{"formula": "clean Pt(111)", "case": "surface Pt atom (bonded to 9 Pt, and to C and W of the adsorbate; 0.2 Å above the adsorbate-free surface's top heavy atom) beside the adsorbed product of the step W(CO)5* → W(CO)4* + CO* (earlier: W(CO)6 dissociates at its bond to CO), θ = 0.94 nm⁻²", "xc": "r2SCAN on r2SCAN+rVV10 geometries", "remark": "the program warned about the relaxation's electronic state; the product may have lower forms", "Pt Bader charge (ground state) [e]": -0.01, "Bader charge on Pt in the core-hole state, including the charge of the hole [e]": 0.08}
{"formula": "Ni2Si", "sg": "Pnma", "case": "Pt_{i} migration, lattice parameters b < a < c", "xc": "r²SCAN", "Bader charge on Pt at the saddle point [e]": -1.58, "m_Pt at the TS [μ_B]": 0, "relaxation volume at the saddle point [Å^3]": 28.2, "shortest Pt–Si separation in the transition-state geometry [Å]": 2.19, "shortest Pt–Ni separation in the transition-state geometry [Å]": 2.26}